Computed values

- thermal ALD of TiSi2 on Si/Ti-terminated C54-TiSi2(131) (axes a < b < c) from Ti(CH3CH(CH3)O)4, then SiH3Cl, doses: 10 Pa for 2 s then 100 Pa for 10 s, with 5 s purges: a mean-field microkinetic model on r2SCAN+rVV10//rev-vdW-DF2 (worse than guessing on published processes) (remark: this model missed its lab check; growth from the precursor alone may be false; the model has no sink for the precursor's carbon, so any that stays limits growth; saturation is unsure, as dense layers rebuild the surface; no growth of TiSi2, with solid SiC favoured; that may be false, as this functional puts deposition too far uphill; not yet steady) net per-cycle Si growth at 300 °C 0.00 atoms/nm², net per-cycle Ti growth at 300 °C 0.00 atoms/nm²